DFT results

crystal, space group, method, remark, result
CdCl6Sn2 (10-17), "R-3m, rhombohedral", r²SCAN+rVV10, -, E_surf 0.15 J m⁻²
"MgTe grown in a hydrogen ambient (10^0 bar, 300 °C, anion share 0.7) with N at a doping level of 10^19.4 cm⁻³", -, r²SCAN, an upper limit, log₁₀(compensating charge density/cm⁻³) 12